Calculated properties

Si(100)-(2×1), with one OH and one H on each dimer, and every OH on the same side of the row, after replacing 0.8 OH per nm² by F, 1.18 nm² cell / r2SCAN+rVV10 (remark: from a provisional projection) / mean ICOHP of the intact back bonds to Si before the modification (surface Si bonded to 1 F of the added atoms): -5.41 eV / mean ICOHP of the intact back bonds to Si after the modification (surface Si bonded to 1 F of the added atoms): -5.48 eV